Simulation summary

| compound | space group | functional | shear modulus μ [GPa] | Young's modulus [GPa] |
|---|---|---|---|---|
| ThNiSi | I41md | r2SCAN meta-GGA | 42 | 113 |
| AgBiPd2O6 | Cmmm | r2SCAN+rVV10 | 43.4 | 120 |
| MgIr4Zn3 | P4/mmm | r2SCAN meta-GGA | 85 | 225 |
| HfTa5SnSb | Pmm2 | r2SCAN meta-GGA | 44 | 122 |